Simulation summary

| Formula | System | Method | Remark | Result |
|---|---|---|---|---|
| layered hexagonal (held flat) AlN with Zn on 4.17% of the cation sites and Sn on 4.17% of the cation sites | stress-free, one quasi-random Al44Zn2Sn2N48 cell | DFT (r2SCAN) | the same calculation in HSE06 missed its lab check | calculated energy band gap (counting any defect levels) 3.24 eV |
| an antiparallel bilayer of GaSe-type AlTe in AbbA BaaB stacking | sites lettered from the bottom, anions in capitals | rev-vdW-DF2 | not checked against measurements | calculated energy band gap 1.40 eV |
| AbA CaC AbA CaC AbA BcB-stacked 6-layer WS2 | bottom-up stacking notation, uppercase anions | HSE06 on r²SCAN+rVV10 geometries | not checked against measurements | calculated energy band gap 1.67 eV |
| layered hexagonal AlN co-doped with 25 cat% Ca and 25 cat% Ge, held flat | no applied stress, one SQS realization with cell contents Al24Ca12Ge12N48 | DFT (r2SCAN) | the same calculation in HSE06 missed its lab check | calculated energy band gap (counting any defect levels) 1.37 eV |
| wurtzite GaN with Zn on 8.33% of the cation sites and Ti on 8.33% of the cation sites | (0001) film at +2% biaxial strain, one quasi-random Ga40Zn4Ti4N48 cell, lowest unconstrained path found for polarization reversal in 48 formula units | HSE06 on r²SCAN+rVV10 geometries | - | calculated energy band gap (at the transition state) 2.75 eV |
| H-MoSTe/MoSe2 van der Waals bilayer (AbA CaC, upper layer ordered Te-Mo-S from the interface) | anion positions in capital letters, lowest plane first, strained to remove the lattice mismatch | rev-vdW-DF2 | not checked against measurements | calculated energy band gap 0.78 eV |
| tetragonal (P42/nmc) HfO2 with Al on 3.12% of the cation sites and P on 3.12% of the cation sites | stress-free, one quasi-random Hf30AlPO64 cell | HSE06 on r²SCAN+rVV10 geometries | not checked against measurements; the tetragonal cell is distorted, and is tetragonal only on average | calculated energy band gap (counting any defect levels) 6.09 eV |
| (B, F)-codoped TiO2 in the α-PbO2 structure (1 B_Ti + 1 F_O in 16 f.u.) | most favorable arrangement found, P1 symmetry, no external stress | HSE06 on r²SCAN+rVV10 geometries | not checked against measurements; the α-PbO2-type cell's phonons weren't tested | calculated energy band gap 4.20 eV |
| (Sr, W) co-doped monoclinic HfO2 (P21/c) with 3.12% Sr and 3.12% W on the cation sites | no applied stress, one SQS realization with cell contents Hf30SrWO64 | hybrid DFT (HSE06) | not checked against measurements | calculated energy band gap (counting any defect levels) 3.78 eV |
| Ca,W-codoped polar orthorhombic HfO2 (Pca2₁) with 3.12% Ca and 3.12% W on the cation sites | no applied stress, one SQS realization with cell contents Hf30CaWO64 | HSE06 on r²SCAN+rVV10 geometries | not checked against measurements | calculated energy band gap (counting any defect levels) 3.82 eV |
| non-polar orthorhombic (Pbcn) Hf0.75Zr0.25O2 with Mg on 6.25% of the cation sites and compensating vacancies on 3.12% of the O sites | stress-free, one quasi-random Hf23Zr7Mg2O62 cell | HSE06 on r²SCAN+rVV10 geometries | not checked against measurements | calculated energy band gap (counting any defect levels) 5.46 eV |
| perovskite-type SrTiO3 in which sodium replaces 4 of the strontium atoms and niobium replaces 4 of the titanium atoms in 8 formula units | single SQS, zero stress, space group P1 | HSE06 on r²SCAN+rVV10 geometries | not checked against measurements | calculated energy band gap 3.33 eV |
| t-HfO2:Y (P42/nmc) with 12.5% Y on the cation sublattice and 3.12% charge-compensating V_O on the O sublattice | in-plane cell vectors of the polar phase's (001) plane scaled by -2% biaxial strain, own orientation of lowest energy, one special quasi-random Hf28Y4O62 cell | HSE06 on r²SCAN+rVV10 geometries | not checked against measurements; the tetragonal cell is distorted, and is tetragonal only on average | calculated energy band gap (counting any defect levels) 5.98 eV |
| polar orthorhombic (Pca21) HfO2 with Y on 6.25% of the cation sites and compensating vacancies on 1.56% of the O sites | in-plane cell vectors of the polar phase's (111) plane scaled by +3% biaxial strain, own orientation of lowest energy, one special quasi-random Hf30Y2O63 cell | DFT (r2SCAN) | not checked against measurements | calculated energy band gap (counting any defect levels) 4.08 eV |
| polar orthorhombic (Pca21) ZrO2 with Zn on 3.12% of the cation sites and compensating vacancies on 1.56% of the O sites | clamped to the polar phase's (111) plane at +2% biaxial strain, in its own lowest orientation, one quasi-random Zr31ZnO63 cell | DFT (r2SCAN) | not checked against measurements | calculated energy band gap (counting any defect levels) 3.94 eV |
| van der Waals heterobilayer of ZnCl2 (CdI2 structure) on HfS2, antiparallel, in AbC BaC stacking | anion positions in capital letters, lowest plane first, strained to remove the lattice mismatch | DFT (LDA) | not checked against measurements | calculated energy band gap 0.80 eV |
| zinc blende Al0.75Sc0.25N with Mg on 8.33% of the cation sites and Zr on 8.33% of the cation sites | stress-free, one quasi-random Al28Sc12Zr4Mg4N48 cell | DFT (r2SCAN) | the same calculation in HSE06 missed its lab check | calculated energy band gap (counting any defect levels) 2.61 eV |
| layered hexagonal (held flat) AlN with Hf on 6.25% of the cation sites and compensating vacancies on 2.08% of the cation sites | clamped to the wurtzite phase's (0001) plane at -2% biaxial strain, one quasi-random Al44Hf3N48 cell | DFT (r2SCAN) | the same calculation in HSE06 missed its lab check | calculated energy band gap (counting any defect levels) 3.27 eV |
| antipolar orthorhombic (Pbca) ZrO2 with Ga on 6.25% of the cation sites and compensating vacancies on 1.56% of the O sites | clamped to the polar phase's (111) plane at 0% biaxial strain, in its own lowest orientation, one quasi-random Zr30Ga2O63 cell | r²SCAN+rVV10 | not checked against measurements | calculated energy band gap (counting any defect levels) 4.08 eV |
| Sn-substituted perovskite SrZrO3 (2 Sn on Zr sites per 8 formula units) | single stress-free SQS cell, P21/m | HSE06 on r²SCAN+rVV10 geometries | not checked against measurements | calculated energy band gap 5.36 eV |
| polar orthorhombic (Pca21) HfO2 with Be on 3.12% of the cation sites and compensating vacancies on 1.56% of the O sites | clamped to the polar phase's (001) plane at +2% biaxial strain, in its own lowest orientation, one quasi-random Hf31BeO63 cell | r²SCAN+rVV10 | not checked against measurements | calculated energy band gap (counting any defect levels) 4.29 eV |
| anion-substituted WZ GaN ([P] = 2.08% of anions) | unstressed, Ga48PN47 simulation cell, polarization switching of 48 f.u. along the lowest unconstrained path identified | HSE06 on r²SCAN+rVV10 geometries | - | calculated energy band gap (at the transition state) 2.91 eV |
| antipolar o-HfO2 (Pbca) with 6.25% of cation sites occupied by La and 6.25% by V | no applied stress, one SQS realization with cell contents Hf28La2V2O64 | HSE06 on r²SCAN+rVV10 geometries | not checked against measurements | calculated energy band gap (counting any defect levels) 2.88 eV |
| tetragonal (P42/nmc) HfO2 with Sr on 3.12% of the cation sites and Mo on 3.12% of the cation sites | stress-free, one quasi-random Hf30SrMoO64 cell | HSE06 on r²SCAN+rVV10 geometries | not checked against measurements; the tetragonal cell is distorted, and is tetragonal only on average | calculated energy band gap (counting any defect levels) 3.63 eV |
| zinc blende GaN co-doped with 4.17% Li and 4.17% Ta on the cation sites | no applied stress, one SQS realization with cell contents Ga44Li2Ta2N48 | HSE06 on r²SCAN+rVV10 geometries | this method missed its lab check | calculated energy band gap (counting any defect levels) 1.70 eV |
| layered hexagonal (held flat) GaN with Li on 8.33% of the cation sites and Hf on 16.7% of the cation sites | stress-free, one quasi-random Ga36Hf8Li4N48 cell | HSE06 on r²SCAN+rVV10 geometries | this method missed its lab check | calculated energy band gap (counting any defect levels) 2.10 eV |
| layered hexagonal GaN co-doped with 8.33 cat% Mg and 8.33 cat% Sn, held flat | no applied stress, one SQS realization with cell contents Ga40Mg4Sn4N48 | r²SCAN+rVV10 | the same calculation in HSE06 missed its lab check | calculated energy band gap (counting any defect levels) 1.38 eV |
| gallium-doped zinc blende ZnO, 8.33% of cation sites, with vacancy compensation on 4.17% of cation sites | no applied stress, one SQS realization with cell contents Zn42Ga4O48 | DFT (PBEsol) | the same calculation in HSE06 missed its lab check | calculated energy band gap (counting any defect levels) 0.51 eV |
| polar orthorhombic (Pca21) ZrO2 with Be on 3.12% of the cation sites and compensating vacancies on 1.56% of the O sites | clamped to the polar phase's (001) plane at 0% biaxial strain, in its own lowest orientation, one quasi-random Zr31BeO63 cell | r²SCAN+rVV10 | not checked against measurements | calculated energy band gap (counting any defect levels) 4.01 eV |
| non-polar orthorhombic Hf0.5Zr0.5O2 (space group Pbcn) doped with 6.25 cat.% Sn | in-plane cell vectors of the polar phase's (001) plane scaled by 0% biaxial strain, own orientation of lowest energy, one special quasi-random Hf15Zr15Sn2O64 cell | DFT (LDA) | not checked against measurements | calculated energy band gap (counting any defect levels) 4.11 eV |
| polar orthorhombic (Pca21) HfO2 with Y on 3.12% of the cation sites and H on 1.56% of the anion sites | stress-free, one quasi-random Hf31YO63H cell, lowest unconstrained path found for polarization reversal in 32 formula units | HSE06 on r²SCAN+rVV10 geometries | - | calculated energy band gap (at the transition state) 5.95 eV |
| antipolar o-HfO2 (Pbca) with 6.25% of cation sites occupied by Si and 6.25% by Ti | no applied stress, one SQS realization with cell contents Hf28Si2Ti2O64 | r²SCAN+rVV10 | not checked against measurements | calculated energy band gap (counting any defect levels) 3.17 eV |